At the DFT-PBE level, Ga5AlP4As2 (P3m1) (+1.6% uniaxial strain along [11-20]) shows an average Poisson strain of -0.332 %. According to DFT-PBEsol, HfSi3O8 (R3m, no. 160) (in the GeSi3O8 lattice) has a mean nearest-neighbour distance of 1.599 Å.